DFT results

Q: What does r2SCAN give for Al₂CuAsSe₂ (I4̄m2, No. 119)?
A: The energy above hull (E_hull) is 13 meV per atom, the cohesive energy per atom is 3.87 eV/atom and the volumetric mass density is 4.40 g/cm3.